Calculations on neutral He_{i} in Ca2CoN2Ni (space group Pmmm, No. 47) (24-atom cell, chemical potentials of the pure elements) with MACE-MPA-0 (machine-learned potential) yield a formation energy of 0.6 eV.

With HSE06, we obtain for neutral V_{Mg} in MgPb2S2Se (space group I4/mmm, No. 139) (30-atom cell, chemical potentials of the pure elements) (remark: doubtful: it includes the strain energy of another functional's geometry) a formation energy of 4.1 eV.

Calculations on neutral V_{Te} (site 4 of 7) in CdTe7Zn6 (space group R3m, No. 160) (42-atom cell, chemical potentials of the pure elements) with r2SCAN yield a formation energy of 3.4 eV.

Calculations on neutral Al_{Mn} in Al8Mn4Sc (space group I4/mmm, No. 139) (26-atom cell, chemical potentials of the pure elements) with PBEsol yield a formation energy of 0.4 eV.

With r2SCAN, we obtain for neutral V_{Ta} (site 1 of 2) in C3CrTaTi (space group Cm, No. 8) (24-atom cell, chemical potentials of the pure elements) (remark: doubtful) a formation energy of 6.8 eV.

Calculations on neutral V_{Ni} in Br3FrNi (space group P6_3/mmc, No. 194) (30-atom cell, chemical potentials of the pure elements) with r2SCAN yield a formation energy of 3.3 eV.

With MACE-MPA-0 (machine-learned potential), we obtain for neutral V_{Hg} (next to 3 S and 1 Te) in ordered Cd0.5Hg0.5S0.25Te0.75 (space group P3m1, No. 156) (32-atom cell, chemical potentials of the pure elements) a formation energy of 0.6 eV.

With BEEF-vdW, we obtain for neutral B_{i} in GaMg3Sn4Sr2 (space group P-4m2, No. 115) (30-atom cell, chemical potentials of the pure elements) (remark: doubtful: it includes the strain energy of another functional's geometry) a formation energy of 2.2 eV.